HgPbSSe in Pmm2, no. 25 by PBE => lattice constant a 4.413 Å, lattice constant b 5.800 Å, lattice constant c 4.410 Å, density 7.631 g/cm³, mean distance to the nearest neighbour 2.742 Å
Nb2VTaO10 in P1, no. 1, -4.5% equibiaxial strain in (010) by PBE => lattice constant a 5.262 Å, lattice constant b 5.730 Å, lattice constant c 6.347 Å, density 5.202 g/cm³, mean distance to the nearest neighbour 1.810 Å, shortest distance from Nb to its first shell of neighbours 1.775 Å
AlB3N4 in Pmm2, no. 25, pressure: 0.5 GPa by PBE+D3(BJ) => lattice constant a 2.637 Å, lattice constant b 6.542 Å, lattice constant c 4.702 Å, density 2.363 g/cm³, mean distance to the nearest neighbour 1.499 Å, shortest distance from B to its first shell of neighbours 1.366 Å
SnZnO3 in Cm, no. 8 by PBE => lattice constant a 13.34 Å, lattice constant b 3.264 Å, lattice constant c 6.213 Å, density 5.857 g/cm³, mean distance to the nearest neighbour 1.988 Å, β of the conventional cell 103.3 °
hcp Zn, +1.5% equibiaxial strain in (11-20) by PBEsol => lattice constant a 2.635 Å, lattice constant c 4.843 Å, density 7.533 g/cm³, mean distance to the nearest neighbour 2.595 Å, shortest distance from Zn to its first shell of neighbours 2.595 Å, longest distance from Zn to its first shell of neighbours 2.868 Å; vs experiment: unstrained Zn (hcp, P63/mmc): a = 2.665, c = 4.947 Å (298 K), density = 7.14 g/cm³ (293 K)
Mn2K4Cs2O5 in P4_2/mnm, no. 136 by PBE+U => lattice constant a 7.049 Å, lattice constant c 12.14 Å
Cu2ZnHfSe4 in I-42m, at 4 GPa by r2SCAN => lattice constant a 5.631 Å, lattice constant c 10.97 Å, density 6.555 g/cm³, mean distance to the nearest neighbour 2.398 Å, mean distance from the Hf site to its 4 nearest neighbours 2.503 Å
ZrHf3O8 in P-4m2, no. 115, +1% equibiaxial strain in (110) by PBE => lattice constant a 3.608 Å, lattice constant c 10.59 Å, density 9.093 g/cm³, mean distance to the nearest neighbour 2.067 Å, shortest distance from Zr to its first shell of neighbours 2.074 Å, longest distance from Zr to its first shell of neighbours 2.074 Å
SnCdO3 in R3m, no. 160 by r2SCAN => lattice constant a 3.513 Å, lattice constant c 18.87 Å, density 6.893 g/cm³, mean distance to the nearest neighbour 2.143 Å, shortest distance from Sn to another atom 2.079 Å; vs experiment: SnCdO3 (perovskite type, Pnma): density = 7.615 g/cm³ (X-ray cell volume)
Cu2InAlO4 in C2/m, +1% biaxial strain in the (001) plane by PBEsol => lattice constant a 11.61 Å, lattice constant b 3.084 Å, lattice constant c 5.389 Å, density 5.806 g/cm³, mean distance to the nearest neighbour 1.893 Å, shortest distance from In to its first shell of neighbours 2.153 Å
WTa3Si2 in C2, no. 5 by r2SCAN => lattice constant a 7.919 Å, lattice constant b 6.106 Å, lattice constant c 7.911 Å, density 13.85 g/cm³, mean distance to the nearest neighbour 2.565 Å, β of the conventional cell 101.0 °
Bi3SbTe6 in R3m, no. 160, +2% equibiaxial strain in (0001) by PBE+D3(BJ) => lattice constant a 4.446 Å, lattice constant c 59.00 Å, density 7.470 g/cm³, mean distance to the nearest neighbour 3.102 Å, shortest distance from Te to its first shell of neighbours 3.038 Å, longest distance from Te to its first shell of neighbours 3.256 Å